rev-vdW-DF2 gives W substituting for one Mo atom at a depth of 0.7 Å in Mo(111) a vertical offset of W above the highest atoms of the clean substrate of -0.73 angstrom, a distance of W from the ideal lattice position of 0.00 angstrom, a d_min(W–Mo) of 2.63 angstrom, a Bader charge of the tungsten atom of -0.21 e and a greatest distance moved by a host atom of 0.01 angstrom.

harmonic transition-state theory on RPBE//rev-vdW-DF2 predicts that SiFI3* → SiFI2* + I* on the Si-terminated tetragonal WSi2(112) surface (remark: the saddle is mainly another motion than the bond's breaking; the reactant is unbound in this method, so this means little) has a lg(k_fwd/s⁻¹) at 200 °C of 8.9, a lg(k_fwd/s⁻¹) at 300 °C of 9.6 and a lg(k_fwd/s⁻¹) at 400 °C of 10.0.

RPBE on r2SCAN+rVV10 geometries gives one Na atom on a free-standing GaSe monolayer missing one Se atom from its upper face (remark: not checked against measurements) a top-to-bottom penetration barrier (Eb) from the as-landed adsorbed state of 2.94 eV and an Eb(bottom→top) through the sheet, referenced to the landing site of 3.02 eV.

HSE06 on r2SCAN+rVV10 geometries gives a free-standing (110) film of 8 cation layers cut from zinc blende (F-43m) ZnO (orientation given in the axes of a 4.5 × 4.5 × 4.5 Å cell, both faces clean) (remark: not checked against measurements; the k-mesh can miss a band edge) an electron affinity (EA) based on the bulk conduction band edge, averaged over the top and bottom surfaces of 4.63 eV.